DFT results

At the r2SCAN level, the TaCoB(012) surface in Pnma shows a work function of 4.35 eV.

According to r2SCAN, the Sc2HfTaRu4(11-23) surface in R-3m has a work function of 3.68 eV.

According to r2SCAN, the ReB2-type WB2(10-10) surface has a work function of 4.35 eV.

According to r2SCAN, the MnB13C(110) surface in Ima2 has a work function of 4.89 eV.

At the r2SCAN level, the PdPtIn2(110) surface in P4/mmm shows a work function of 4.57 eV.

At the r2SCAN level, the ordered CuCoTe2.5Se0.5(001) surface in Pmmn shows a work function of 4.17 eV.

At the r2SCAN level, the ZrPt2Cu(001) surface in Pmmn shows a work function of 4.83 eV.

According to r2SCAN, the (11-26) surface of Zr3N2 in R-3c has a work function of 2.93 eV.

According to r2SCAN+rVV10, the NaCl-type SnSe(311) surface has a work function of 4.03 eV. Experimentally, SnSe (Pnma) has a work function of 3.9 eV.

At the r2SCAN level, the HfTa2AlB4(10-14) surface in P63/mmc shows a work function of 4.29 eV.

At the r2SCAN level, the half-Heusler LuPtSb(100) surface shows a work function of 3.83 eV.

At the r2SCAN level, the (211) surface of Os3Si4P3 in Im-3m shows a work function of 4.92 eV.

At the r2SCAN level, the C15 ScNi2(210) surface (non-spin-polarized) shows a work function of 3.83 eV.

According to r2SCAN, the ScZrPd(001) surface in P4/nmm has a work function of 3.54 eV.

According to r2SCAN, the ScZrCoAl3(10-10) surface in P-3m1 has a work function of 3.65 eV.

According to r2SCAN, the Os3Ir(201) surface in Pmmn has a work function of 5.21 eV.

At the r2SCAN+rVV10 level, the Cs2AuH2(105) surface in I4/mmm shows a work function of 1.97 eV.

According to r2SCAN, the AgHfTi2S6(2-1-12) surface in P-31m has a work function of 5.07 eV.

At the PBEsol level, the Ti3Ta2Ir3O(10-12) surface in P63/mcm shows a work function of 4.45 eV.

At the r2SCAN level, the TiBeGe(10-11) surface in P63/mmc shows a work function of 3.90 eV.

At the PBEsol level, the HfIn(111) surface in Cmcm shows a work function of 4.33 eV.

According to r2SCAN, the ScZr3Fe2Al6(11-20) surface in R3m has a work function of 4.22 eV.

According to r2SCAN, the ScPa3N4(110) surface in P4/nmm has a work function of 2.26 eV.

At the r2SCAN level, the Be3TaN3(10-12) surface in P63/mmc shows a work function of 4.22 eV.